- WS3 in Pm-3m: DFT (LDA) density of states within about 0.2 eV of the Fermi energy 0.609 states/eV per atom, mean Fermi velocity ⟨vF⟩ 5.642 10⁵ m/s